* Mg<sub>2</sub>AsN<sub>3</sub> (space group Cmc2<sub>1</sub>, No. 36): LDA mean electron mass 0.29 electron masses
* Mg3ZnGe2O8 (space group Cm): LDA mean electron mass 0.30 electron masses
* Ge<sub>2</sub>SnN<sub>4</sub> (space group R3m, No. 160): PBEsol mean electron mass 0.15 electron masses
* BeZn<sub>3</sub>SeTe<sub>2</sub>S (space group Pmm2, No. 25): r2SCAN mean electron mass 0.20 electron masses
* MgCdH<sub>2</sub>O<sub>2</sub>F<sub>2</sub> (space group Pm, No. 6): mTASK mean electron mass 0.54 electron masses
* ScZnAsO (space group P4/nmm, No. 129): PBEsol mean electron mass 1.83 electron masses
* Cs3InCl6 (space group R-3): vdW-DF3-opt1 mean electron mass 0.63 electron masses
* Y<sub>2</sub>O<sub>2</sub>ClI (space group P4mm, No. 99): mBEEF mean electron mass 2.08 electron masses
* Ag<sub>3</sub>NbS<sub>4</sub> (space group I-43m, No. 217): AM05 mean electron mass 0.92 electron masses
* CsSbTe<sub>2</sub> (space group R-3m, No. 166): PBEsol mean electron mass 0.14 electron masses
* Mg<sub>2</sub>CdZnSe<sub>3</sub>S (space group Amm2, No. 38): PBEsol mean electron mass 0.15 electron masses
* Al4PAsSb2 (space group R3m): mBJ mean electron mass 0.26 electron masses
* YPb2NbO6 (space group C2/m): LDA mean electron mass 0.34 electron masses
* CaMg<sub>5</sub>P<sub>4</sub> (space group P-3m1, No. 164): r2SCAN mean electron mass 0.46 electron masses
* LiNbIrTl (space group F-43m, No. 216): r2SCAN mean electron mass 0.38 electron masses
* Be<sub>2</sub>MgCdSe<sub>4</sub> (space group I-4, No. 82): HISS mean electron mass 0.24 electron masses
* Ti<sub>2</sub>Rh<sub>2</sub>SbAs (space group P-4m2, No. 115): PBEsol (remark: doubtful) mean electron mass 0.62 electron masses
* CdBi<sub>2</sub>Te<sub>2</sub>Se<sub>2</sub> (space group C2, No. 5): r2SCAN mean electron mass 0.18 electron masses
* ZnSnO3 (space group C2/m): MVS mean electron mass 0.26 electron masses
* FeGa<sub>2</sub> (space group Fddd, No. 70): HSE06 mean electron mass 2.16 electron masses
* Ga<sub>4</sub>SiGe<sub>3</sub>O<sub>14</sub> (space group R-3m, No. 166): WC mean electron mass 0.23 electron masses
* MgGa<sub>2</sub>SnN<sub>4</sub> (space group I-42m, No. 121): PBEsol mean electron mass 0.13 electron masses
* Sr3Lu4O9 (space group R3): r2SCAN mean electron mass 0.42 electron masses
* BaMgO<sub>2</sub> (space group Pnma, No. 62): PBEsol mean electron mass 0.55 electron masses
* BaTa<sub>2</sub>S<sub>6</sub> (space group P-31m, No. 162): PBEsol (remark: doubtful) mean electron mass 0.51 electron masses
* BiSb<sub>3</sub>P<sub>4</sub>Te<sub>4</sub> (space group P1, No. 1): r²SCAN+D3(BJ) mean electron mass 0.45 electron masses
* RbVOBr<sub>4</sub> (space group C2, No. 5): r2SCAN (remark: doubtful) mean electron mass 3.32 electron masses
* BeZnS<sub>2</sub> (space group I-42d, No. 122): r2SCAN mean electron mass 0.39 electron masses
* CdIn<sub>4</sub>P<sub>4</sub>S (space group R3m, No. 160): TASK mean electron mass 0.13 electron masses
* Be<sub>4</sub>SO<sub>3</sub> (space group P-43m, No. 215): HSE06 mean electron mass 0.44 electron masses
* TaAlF6 (space group Fm-3m): r2SCAN mean electron mass 3.16 electron masses
* CsCl<sub>3</sub> (space group R-3m, No. 166): HISS mean electron mass 0.90 electron masses